First-principles data

Task: estimate the ωB97X-D3(BJ) result for the TS of the addition channel leading to Mo(OH)Cl₃I in the gas-phase reaction of MoOCl₃ with HI (on the doublet potential energy surface).
Answer: H-I distance (breaking bond) 1.89 Å, H-I Mayer bond order (breaking bond) 0.50, Mo-I distance (forming bond) 2.90 Å, Mo-I Mayer bond order (forming bond) 0.67, H-O distance (forming bond) 1.25 Å and H-O Mayer bond order (forming bond) 0.38